Simulation summary

rev-vdW-DF2 gives CH2NH* → CH2N* + H* on W(110) (remark: this method missed its lab check) an activation barrier relative to the adsorbed reactant of 1.01 eV and an apparent activation energy relative to the gas-phase reactant of -1.81 eV.

HSE06-D3(BJ)//r²SCAN+rVV10 gives the reaction N-H* + MoCl5 → N-MoCl4* + HCl on α-cristobalite SiO2(101) with a surface NH2 density of 4.9 nm⁻² (lateral cell area: 1.63 nm²) (remark: r2SCAN+rVV10 missed its lab check on barriers; the slab has a lower form; the surface is metastable, as it has a lower form) an activation barrier from the adsorbed state of 0.46 eV and an energy of the transition state with respect to the separated reactants of -1.24 eV.